First-principles data

| compound | symmetry | theory | volume [Å³ per atom] |
|---|---|---|---|
| Zn2Cd3STe4 | P1 | PBEsol | 29.6 |